Simulation summary

amorphous InGaZnO4, In atom (bonded to 6 O at 2.07 to 2.37 Å), defect-free, quenched sample 4; r2SCAN with semicore states (remark: such values missed their lab check, which had only other elements; a learned potential made the glass); quadrupole coupling C_Q of ¹¹⁵In: -119 MHz
amorphous In-Ga-Zn oxide (In:Ga:Zn = 2:1:1), In atom (bonded to 6 O at 2.05 to 2.56 Å), defect-free, quenched sample 2; DFT (r2SCAN) (remark: such values missed their lab check, which had only other elements; a learned potential made the glass); quadrupole coupling C_Q of ¹¹⁵In: 274 MHz; field-gradient asymmetry η: 0.64